Calculated properties

AgAu₂BiSr₄ (space group #166)
functional: HSE06
computed band gap: 0.0 eV